Formula, System, Functional, Remark, E(+2/0) − EV in terms of the 4H-SiC valence band edge [eV]
a Si vacancy near the interface of nitrided SiO2 on the polar faces of 4H-SiC, "1.3 Å into the 4H-SiC from interface 2, the C face, (000-1), of 4H-SiC against nitrided SiO2, at a site bonded to 2 C + 2 N", HISS, one site in one model; the defect moves or rebonds away from this site; includes a wider rearrangement of the stack; not converged with the cell's size; the same calculation in HSE06 missed its lab check, 1.84